Computed values

[r2SCAN meta-GGA] a-InGaZnO (In:Ga:Zn = 2:3:1), O atom (bonded to 1 In, 2 Ga and 1 Zn; 2.68 Å from the defect) at an O vacancy holding two H (charge 0; as two H on metals; the missing O was bonded to 1 In and 2 Ga; nearest metals In at 1.9 Å, Ga at 2.0 Å, Ga at 2.5 Å, Ga at 3.2 Å and Ga at 3.6 Å) (remark: such values missed their lab check; a learned potential made the glass; includes a lasting rearrangement of the glass): ¹⁷O NMR quadrupolar coupling parameter C_Q = -2.32 MHz, η (EFG) = 0.63
[LAK on r²SCAN geometries] a-InGaZnO (In:Ga:Zn = 2:1:2), O atom (bonded to 1 Ga and 3 Zn; 3.65 Å from the defect) at interstitial H (charge -1; as H on metal; nearest metals Zn at 1.7 Å, Zn at 1.7 Å, In at 3.2 Å, In at 3.2 Å and Zn at 3.5 Å) (remark: such values missed their lab check; a learned potential made the glass; usually not the lowest form at this charge; the sign means little, as η is near 1): ¹⁷O NMR quadrupolar coupling parameter C_Q = -2.85 MHz
[r2SCAN meta-GGA] a-InGaZnO (In:Ga:Zn = 1:4:1), O atom (bonded to 3 Ga; to 1 In and 2 Ga without the defect; 2.79 Å from the defect) at interstitial H (charge -1; as a hydroxyl; nearest metals Ga at 2.3 Å, Ga at 2.5 Å, Ga at 2.5 Å, Ga at 2.6 Å and Ga at 2.7 Å) (remark: such values missed their lab check; a learned potential made the glass; it may ionize in a larger cell; metals trap two of the electrons, and in HSE06 such forms are almost never as stable as charge +1): ¹⁷O NMR quadrupolar coupling parameter C_Q = 5.48 MHz, η (EFG) = 0.65
[LAK on r²SCAN geometries] amorphous In-Ga-Zn oxide (In:Ga:Zn = 3:2:1), O atom (bonded to 4 In; 3.15 Å from the defect) at interstitial H (charge -1; as H on metal; nearest metals Ga at 1.5 Å, In at 2.3 Å, Ga at 3.4 Å, Ga at 3.7 Å and Zn at 3.8 Å) (remark: such values missed their lab check; a learned potential made the glass; usually not the lowest form at this charge; includes a lasting rearrangement of the glass): ¹⁷O NMR quadrupolar coupling parameter C_Q = -2.49 MHz